First-principles data

Formula; System; Functional; Nearest-neighbor Cu-As distance (charge state -1) [Å]; off-centre displacement of the Cu atom at charge -1 [Å]; Nearest-neighbor Cu-As distance (charge state -2) [Å]; off-centre displacement of the Cu atom at charge -2 [Å]
CuAu-I GaAlAs2; Cu_Ga, chemically ordered alloy; r2SCAN; 2.38; 0.01; 2.38; 0.01